Simulation summary

MgCuGe (P4/nmm, No. 129) by r2SCAN meta-GGA -> top edge of the filled d states -2.36 eV
PdAs2 (palladium diarsenide) (Pnnm, No. 58) by r2SCAN meta-GGA -> top edge of the filled d states -2.75 eV
Pt3Ga5Sn (P3m1, No. 156) by r2SCAN meta-GGA -> top edge of the filled d states -2.36 eV